Calculated properties

compound & space group & system & functional & remark & result \\
\hline
CHC(C)CC* fragmentation step giving CCCC* + CH* on a RuAl(110) slab with an Al/Ru mixed termination & - & - & harmonic transition-state theory on rev-vdW-DF2 & this method missed its lab check on barriers & log10 k$_{fwd}$ (s⁻¹) at 200 °C 9.7; log10 k$_{fwd}$ (s⁻¹) at 300 °C 10.3; log10 k$_{fwd}$ (s⁻¹) at 400 °C 10.8; 300 °C reverse rate constant per site at unit coverages, log10(k/s⁻¹) 2.1 \\
zinc-blende CdTe & No. 216 & Te$_{\mathrm{Cd}}$, charge 0, atom: Cd with 4 Te at 2.76 to 2.88 Å, 4.6 Å from the defect & r2SCAN & - & net Bader charge on Cd in the ground state 0.58 e; Bader charge difference Δq of Cd (defective minus pristine crystal) -0.02 e \\
SiCl$_{3}$N(C(CH$_{3}$)(NCH$_{3}$))(CH$_{3}$) on Ni/Si-terminated NiSi (010) in the b < a < c axis setting & - & - & rev-vdW-DF2 & this method missed its lab check on binding energies; a lower, chelated state may have been missed & harmonic ΔG$_{ads}$ at 200 °C, 10 Pa -0.08 eV; harmonic ΔG$_{ads}$ at 300 °C, 10 Pa 0.25 eV; harmonic ΔG$_{ads}$ at 400 °C, 10 Pa 0.58 eV \\
fluorine-terminated m-ZrO$_{2}$($\bar{1}$11) with a F surface density of 18.0 nm⁻² & - & reaction Zr(CH3)* + F* + CH4(g) → Zr(CH3)2* + HF(g) at a top Zr atom (originally bonded to 6 F; already out on the surface, 6.4 Å from its lattice site), reconstructed surface, 1.33 nm² cell & rev-vdW-DF2//r2SCAN+rVV10 & not checked against measurements; includes a rearrangement of the surface; the surface has many rebuilt forms, and lower ones may exist; the surface is metastable, as it has a lower form & energy of reaction for ligand uptake 2.45 eV \\
one adsorbed Fe atom on the bare (100) surface of TaC & - & - & r2SCAN+rVV10 & - & shortest interatomic distance to C at the top of the lowest hopping barrier 2.17 Å; height above the topmost atom of the clean surface at the saddle point of the lowest-barrier hop 1.66 Å; Bader charge in the transition state (TS) of the easiest hop 0.22 e; abs(m$_{s}$) of the adatom from Hirshfeld partitioning, saddle point of the lowest-barrier hop 3.33 μB \\
alpha-Al2O3 & R-3c & Ca on Al's site next to Zr on Al's site, charge +1, spin 1/2, about C1 symmetry, nucleus: Al with 6 O at 1.80 to 2.01 Å, 1.97 Å from the atom with the most spin & DD-PBE0 on HSE06 geometries & - & quadrupole coupling constant C$_{Q}$(²⁷Al) 4.80 MHz; Voronoi atomic spin population ρ -0.008 electrons \\
wurtzite AlN & P63mc & C on N's site next to O on N's site, charge +1, spin 1/2, about C1 symmetry, nucleus: Al with 2 N at 1.86 to 1.87 Å, 1 C at 1.91 Å and 1 O at 1.96 Å, 1.91 Å from the atom with the most spin & HSE06 & the isotropic part lacks core polarization & smallest-magnitude principal value of the ²⁷Al hyperfine tensor -31.6 MHz; intermediate-magnitude principal value of the ²⁷Al hyperfine tensor -33.4 MHz; largest-magnitude principal value of the ²⁷Al hyperfine tensor -34.0 MHz \\
clean h-La$_{2}$O$_{3}$(0001) surface & - & S atom (in SH; bonded to H, and to 3 La of the surface) of reacted H2S (split into SH (on La) and H (on O)), surface coverage 0.83 nm⁻² & r2SCAN+rVV10 & other products may be lower & S-H bond distance 1.35 Å; minimum S–La bond distance to the substrate 3.09 Å; longest S–La bond length to the surface 3.16 Å; height above the topmost non-hydrogen atom of the adsorbate-free surface 1.6 Å \\